DFT-PBE run on Fe2MoO6 (I4122) finished: volume per atom = 39.3 Å^3/atom
DFT-r2SCAN run on BaCdAu2(CN)6 (Imm2) finished: computed minimum vertical gap between the valence and conduction bands = 4.31 eV
DFT-r2SCAN run on Li2Mn3CuP3 (Pmmn) finished: maximum local magnetic moment = 3.78 Bohr magnetons, Js = 0.00 T, magnetic energy difference ΔE = E_other − EFM (lowest-energy other order) = -505 meV per magnetic atom
r2SCAN+rVV10 run on TlBiInF7 (Cm) finished: volume per atom = 15.2 Å^3/atom
r2SCAN+rVV10 run on RbPdAuCl4 (P-1) finished: magnetic moment per atom = 0.00 μ_B/atom
DFT-r2SCAN run on Gd4CO4 (R-3m) finished: volume per atom = 15.1 Å^3/atom
r2SCAN+rVV10 run on Cs4CaCl6 (R-3c) finished: magnetic moment per atom = 0.00 μ_B/atom
DD-r2SCANH with spin-orbit coupling run on KBa2Hf2SbO9 (P-3m1) finished: computed VBM–CBM gap = 6.67 eV